Calculated properties

| compound | system | method | remark | net Ni growth per cycle at 300 °C [atoms/nm²] | net Si growth per cycle at 300 °C [atoms/nm²] |
|---|---|---|---|---|---|
| thermal ALD NiSi film on a NiSi(111) substrate with mixed Ni/Si termination, dosed with CpNi(NO), then SiH$_4$, then H$_2$ | doses: 10 Pa for 2 s then 100 Pa for 10 s then 100 Pa for 10 s, with 5 s purges | a mean-field microkinetic model on r²SCAN+rVV10//rev-vdW-DF2 (worse than guessing on published processes) | this model missed its lab check; the model has no sink for the precursor's carbon, so any that stays limits growth; saturation is unsure, as dense layers rebuild the surface; self-limited growth, with solid SiO2 favoured | 0.54 | 0.78 |